PBEsol run on Cd2Hg2Mg5ZnSe10 (space group Pm) finished: calculated band gap = 0.48 eV
HSE06+D3 run on Sn2GeS2Se4 (space group C2/m) finished: calculated smallest direct gap = 1.164 eV
MACE-MPA-0+D3(BJ) (machine-learned potential) run on YFBr2 (space group Immm) finished: volume = 28.2 Å³ per atom
HSE06 run on Sc4Ru2ZnGa (space group R-3m), (11-20) surface, 4.6 Å film finished: density of states within about 0.2 eV of the Fermi level = 0.711 states/eV per atom
LDA run on Mn4FeRu3Ni4Ga4 (space group P-43m) finished: magnetocrystalline anisotropy (positive for an easy axis) = 0.000 meV/atom, magnetocrystalline anisotropy per volume (positive for an easy axis) = 0.000 MJ/m³, orbital moment of the most magnetic element = 0.033 μB, energy of mixing from MnRuNiGa and MnFeNiGa in the F-43m structure = -1.137 meV/atom, Poisson's ratio (Hill average) = 0.340, longitudinal speed of sound in a polycrystal = 5.918 km/s
HSE06 run on Mn3WO6 (space group R3), Fe dopant on a Mn site (site 2 of 3), sublattice concentration 1/12 (remark: doubtful) finished: calculated widest gap near the Fermi level = 1.892 eV
LDA run on HfNbMn2 (space group Fm-3m), (110) surface, 8.7 Å film finished: work function = 4.63 eV
r²SCAN run on Ba2Al (space group I4/mmm), Pb substituting for Al, 1 in 9 finished: lattice constant a = 4.273 Å, lattice constant c = 15.15 Å, mean distance from the doped site to its 8 nearest neighbours = 3.596 Å, change in volume per atom = 1.313 %